Calculated properties

According to r2SCAN, diffusion of Mn along the Σ9 (114)[1-10] symmetric tilt grain boundary of fcc Cu (remark: this method missed its lab check) has a segregation energy from its most stable site in bulk Cu (negative if bound) of -0.29 eV.
At the PBEsol level, Mg hopping along the Cu/TiN coincidence interface (Cu(111) ∥ TiN(111), Ti-terminated) (matched at 4:3 surface cells, rotated by 30°, TiN strained by -2.4% and -2.4%) (remark: the same calculation in r2SCAN missed its lab check; an idealized interface) shows a segregation energy from its most stable site in bulk Cu (negative if bound) of -0.02 eV.